Cu2MgMn3O8 (No. 166) by r2SCAN+U -> net moment 0.64 μB per atom [expt.: CuMg0.5Mn1.5O4 (alloy, spinel, Fd-3m): saturation moment per atom 0.546 μB (4.2 K, treated at 700 C in N2, cooled very slowly)]
LiCo4FeO8 (No. 216) by r2SCAN+U -> net moment 0.00 μB per atom
Y2ZnGe3 (No. 191) by DFT-r2SCAN -> net moment 0.00 μB per atom
CsW(O2)F5 (No. 8) by r2SCAN+rVV10 -> net moment 0.00 μB per atom